Hf2CoPtSi4 [Pm]
functional: PBE
remark: doubtful: it includes the strain energy of another functional's geometry
ΔEf: -0.46 eV/atom

FeO14Sr6V3 [Amm2, no. 38]
functional: PBE+U
ΔEf: -2.87 eV/atom

MgS6Zn5 [Pmm2, no. 25]
functional: PBE+D2
remark: doubtful: it includes the strain energy of another functional's geometry
ΔEf: -0.92 eV/atom

Ga3AlP3As [R3m]
functional: MACE-MPA-0 (machine-learned potential)
ΔEf: -0.45 eV/atom

Ge2Mn3NiPd4 [R-3m, no. 166]
functional: PBE
ΔEf: -0.23 eV/atom

orthorhombic nickel monogermanide [Pnma, no. 62]
functional: r2SCAN
ΔEf: -0.26 eV/atom

ordered AlP0.25As0.75 [Cm, no. 8], Cm-ordered, unlike-pair fraction 46%
functional: PBE
ΔEf: -0.52 eV/atom

ZrSnSe4 [Cmmm]
functional: PBEsol
ΔEf: -0.67 eV/atom

ordered AlSb0.75P0.25 [Amm2, no. 38], Imm2 ordered phase
functional: SevenNet-0 (machine-learned potential)
ΔEf: -0.24 eV/atom

Pd3In2PCl [R3m]
functional: PBEsol
ΔEf: -0.46 eV/atom

6H-carborundum, initially P63mc
functional: PBE+D4
remark: doubtful: it includes the strain energy of another functional's geometry
ΔEf: -0.33 eV/atom
measured: formation enthalpy -65.2 kJ/mol, or -0.338 eV/atom (6H, 298 K)

CdCuInO3 [P3m1, no. 156]
functional: PBEsol
ΔEf: -0.96 eV/atom